DFT results

CaLa4N4 (space group I4/m, No. 87), (001) slab, 7.9 Å slab by SG4 (remark: doubtful: it includes the strain energy of another functional's geometry) → specific surface energy 0.70 J m-2
Nb2IrCo3 (space group R-3m, No. 166) by EV93 → average DOS within approximately ±0.4 eV of the Fermi level 1.491 states/eV per atom
TiCu2Al (space group P4mm, No. 99), Sc_Ti center (site 2 of 3), substituted fraction x = 1/12 by DFT (r2SCAN) → average DOS within approximately ±0.4 eV of the Fermi level 0.454 states/eV per atom
CaRuSn, thin film exposing the (100) face, approximately 9 Å thick, indexed in the unit cell of the ordered structure by rev-vdW-DF2 → work function 3.81 eV
ordered Cd0.5Hg0.5Se0.25Te0.75 (space group P-4m2, No. 115) by hybrid DFT (HSE06) → formation energy per atom -0.47 eV per atom
Cu2ZrS3 (space group P21/m, No. 11), two-dimensional crystal, 2 layers thick by rVV10 (remark: doubtful: the cells may differ in a second way, such as a distortion that only some of them made, so their differences needn't come from the stated change) → conduction band minimum below the vacuum level 4.76 eV
LiPoO2Br (space group P21/m, No. 11) by PET-MAD-S 1.6 (machine-learned potential) → volume per atom 18.7 Å³/atom
Hf5Fe4Pd (space group P4/mmm, No. 123), (101) slab, 12.1 Å slab by r2SCAN+rVV10 → work function 4.03 eV
Pb3CdS2Se2 (space group R-3m), (11-20) surface, 10.4 Å film by SCAN+rVV10 → ionization energy 4.97 eV
CoPd, thin film exposing the (0001) face, around 8 Å thick, {111} surface in the parent cubic setting, substitutional Ru on the outermost Pd sites by DFT-PBEsol → mean nearest-neighbor separation 2.483 Å, z_max − z_min of the atomic positions 5.903 Å, nearest-neighbor distance between a substituted site and the rest of the film 2.483 Å
In5Al2N3As4 (space group R3m, No. 160) by DFT-PBEsol → average DOS within approximately ±0.4 eV of the Fermi level 0.085 states/eV per atom
Mo7Cr (space group R-3m, No. 166) by hybrid DFT (HSE06) → average DOS within approximately ±0.4 eV of the Fermi level 0.482 states/eV per atom